{"formula": "In atom inserted into amorphous SiO2", "case": "charge state +2, EF at midgap, averaged over the lowest-energy site of each cell", "xc": "r2SCAN meta-GGA", "remark": "not checked against measurements; a learned potential made the glass", "formation energy in the In-rich limit (bulk In reference) [eV]": 3.62, "solution energy (atomic In reference) [eV]": 1.23}
{"formula": "clean InAs(110)", "case": "surface As atom (bonded to 3 In; level with the surface's top heavy atom; one of 6 alike)", "xc": "HSE06 ΔSCF on r2SCAN+rVV10 geometries", "ΔBE(As 3d5/2) vs. the substrate peak [eV]": -0.14}
{"formula": "single gas-phase pair of neutral Si and Y atoms", "case": "state: lowest found, energy reference: free atoms", "xc": "scalar-relativistic PBE0", "remark": "not checked against measurements", "interaction energy ΔE_int at 0.5 Å [eV]": 1100.9, "interaction energy ΔE_int at 0.6 Å [eV]": 617.6, "interaction energy ΔE_int at 0.7 Å [eV]": 376.7, "interaction energy ΔE_int at 0.8 Å [eV]": 246.7, "interaction energy ΔE_int at 0.9 Å [eV]": 167.2, "interaction energy ΔE_int at 1 Å [eV]": 112.7}
{"formula": "uncovered (111) face of iridium", "case": "surface Ir atom (bonded to 9 Ir, and to Ir of the adsorbate; level with the adsorbate-free surface's top heavy atom; one of 2 alike) beside intact adsorbed (1,3-cyclohexadiene)(methylcyclopentadienyl)iridium, coverage = 0.98/nm2", "xc": "r2SCAN on r2SCAN+rVV10 geometries", "remark": "partly dissociated, with a bond stretched by over 18%", "net Bader charge of the iridium atom in the ground state [e]": -0.07, "net Bader charge of the core-ionized iridium atom, core-hole charge included [e]": -0.23, "spread of initial-state Ir 4f7/2 binding-energy shifts over like sites (maximum minus minimum) [eV]": 0.14}
{"formula": "α-cristobalite SiO2(101) with 4.9 single silanols per nm²", "case": "Br atom (bonded to Hf; accepting an H bond from O; one of 4 alike) of intact adsorbed HfBr4, coverage 0.61 per nm²", "xc": "r2SCAN on r2SCAN+rVV10 geometries", "net Bader charge of the bromine atom in the ground state [e]": -0.60, "net Bader charge of the core-ionized bromine atom, core-hole charge included [e]": 0.09, "increase in the adsorbate's Bader electron population with the core hole (an overestimate of the charge transfer)": 0.11, "spread of initial-state Br 3d5/2 binding-energy shifts over like sites (maximum minus minimum) [eV]": 0.17}
{"formula": "bare W(110)", "case": "C atom (in CH3; bonded to 3 H, and to 3 W of the surface) of reacted SiMe3(NHSiMe3) (split into C5H16NSi2 (on W) and CH3 (on W)), coverage 0.88 per nm²", "xc": "PBEsol ΔSCF on r2SCAN+rVV10 geometries", "remark": "not checked against measurements; other products may be lower", "core-level C 1s binding-energy shift (relative to C bonded to 3 H and Si in gaseous SiMe3(NHSiMe3), after adding the adsorbate-free surface's work function) [eV]": -0.25}
{"formula": "reaction Al(C2H5)3Br* + ScBr2* → Al(C2H5)2Br* + Sc(C2H5)Br2* on the Al/Sc-terminated Al3Sc(111) surface", "xc": "rev-vdW-DF2", "remark": "this method puts whole depositions too far uphill", "ΔE of reaction with adsorbates at infinite separation [eV]": -0.75}
{"formula": "ligand-exchange pathway from MoF6 + SiH2Cl2 to MoHF5 + SiHCl2F in the gas phase", "xc": "PW6B95-D3(BJ)//ωB97X-D3(BJ)", "remark": "not checked against measurements", "heat of reaction ΔH at 298 K [kJ mol⁻¹]": -28.7}